Computed values

formula; space group; method; result
In2Te; Cmcm; HSE06; calculated band gap 0.00 eV
AuAg2In; I-4m2; HSE06; cell volume per atom 18.6 A^3/atom
Zr2SnS5Te; P1; LDA; cell volume per atom 23.3 A^3/atom
ordered Sc0.25Ga0.5Al0.25N; P-42m; WC; calculated minimum direct energy gap 2.819 eV